the tin tantalum oxide SnTa2O6 (C2/c) (element: O) was studied in DFT-r2SCAN, where its avg. screening shift (O 1s) equals 1.29 eV.